First-principles data

Task: estimate the r²SCAN result for a 2D form of ReMoW₂SeS₇ (remark: doubtful).
Answer: electronic DOS in a window of about ±0.4 eV centered on the Fermi energy 0.262 states/eV per atom and spin polarisation in the vicinity of the Fermi level 50.04 %

Q: What does HSE06@PBE give for the (11-20) surface of Ge3Si [R3m] (6.0 Å film, hydrogen-capped)?
A: The computed VBM–CBM gap is 2.01 eV.

Q: What does PBE0@PBE give for the (001) face of beta-TaNO [P2₁/c] (7.7 Å film)?
A: The computed VBM–CBM gap is 3.83 eV.
In the lab, bulk TaNO (P21/c) shows a band gap of 2.5 eV.

Q: What does r²SCAN give for HfNi4P2 [P42/mnm]?
A: The electronic DOS in a window of about ±0.4 eV centered on the Fermi energy is 0.647 states/eV per atom.

Task: estimate the DFT-LDA result for 3C-GeC.
Answer: G_H 168.8 GPa, Young's modulus E in the Hill approximation 394.1 GPa, mixing energy relative to Ge and C in the Fd-3m structure 376.1 meV per atom, ν (Hill average) 0.167, aggregate compressional wave velocity V_P 8.291 km s⁻¹ and polycrystalline transverse sound velocity 5.241 km s⁻¹

Task: estimate the DFT-LDA result for In substituting for Sn in SnGeS4 [P3m1] (1 in 4) (remark: doubtful: it includes the strain energy of another functional's geometry).
Answer: substitutional energy 0.52 eV

Q: What does rSCAN give for rutile GeO₂ [P4₂/mnm] (remark: doubtful: it includes the strain energy of another functional's geometry)?
A: The formation energy per atom is -1.84 eV atom⁻¹.
Experiment gives GeO2 (P42/mnm) a formation enthalpy of -580.2 kJ/mol (crII, 298.15 K).

Task: estimate the PBE+D3(BJ) result for a 2D form of Mo₄S₃Te₅ [Pm] (1 layer).
Answer: formation energy per atom -0.39 eV atom⁻¹